* SrLa2O4 (Fd-3m): r2SCAN meta-GGA net magnetic moment μ 0.00 μB per atom
* MoTe2 grown at 800 °C (anion share 1) with Sb at a doping level of 10^19.3 cm⁻³: VASP (PBEsol) log10 of the free hole concentration p in cm⁻³ 18.46, thermal ionisation energy of the acceptor 0.147 eV, log₁₀ of the solute saturation concentration in cm⁻³ 17.11, chemical-potential supersaturation 0.491 eV
* F on a threefold site next to Ge and La in ZrO2 at a relative chemical potential Δμ(O) of −3.1 eV: HSE06 hybrid DFT adiabatic detrapping energy of the first captured electron 0.990 eV, optical depth of the first trapped electron 2.89 eV, E_b 0.974 eV
* Pt3Sn on the Ru(0001) substrate at a temperature of 170 °C and a pressure of 10000 Pa: RPBE lowest swap energy with the first subsurface layer 1.20 eV, E_a(O + H) 0.48 eV, OH + H activation energy (E_a) 0.41 eV
* Ag8Cr3O13 (P-4): r2SCAN+U theoretical smallest direct gap 1.14 eV
* SiO2: α-quartz with 1 N and 1 O added, in charge state −2, structure 6b40b6: our DFT code (PBEsol) energy change from the start -0.60 eV
* CoAuO2 (P6_3/mmc): r2SCAN meta-GGA ΔE_f -0.93 eV atom⁻¹
* YAgSn2 (P4/mmm): r2SCAN meta-GGA atomic volume 23.5 Å³ per atom